Calculated properties

HSE06+D3 run on Al2SeSBr2 in P-1, No. 2, keeping the Al2SeSCl2 lattice finished: calculated smallest direct gap = 4.298 eV
DD-PBE0 run on RbMgInCl6 in P312, No. 149 finished: calculated smallest direct gap = 7.316 eV